Simulation summary

tetragonal titanium trialuminide (TiAl3) in I4/mmm, Co diffusion by exchange with a vacancy, Al-site substitutional–vacancy pair, vacancy also on the Al site by PBEsol on r2SCAN geometries (remark: the same calculation in r2SCAN missed its lab check) => Q at fixed vacancy concentration 0.94 eV
cubic ruthenium monoaluminide (RuAl) in Pm-3m, Ge diffusion by exchange with a vacancy, Al-site substitutional–vacancy pair, vacancy also on the Al site by r2SCAN (remark: this method missed its lab check; a structure wasn't relaxed in its final electronic state; an upper bound; the vacancy wasn't relaxed in its final electronic state) => Q at fixed vacancy concentration 3.23 eV
hexagonal tungsten monocarbide (WC) in P-6m2, Ni diffusion by exchange with a vacancy, C-site substitutional–vacancy pair, vacancy also on the C site by optB86b-vdW on r2SCAN geometries (remark: the same calculation in r2SCAN missed its lab check) => Q at fixed vacancy concentration 2.14 eV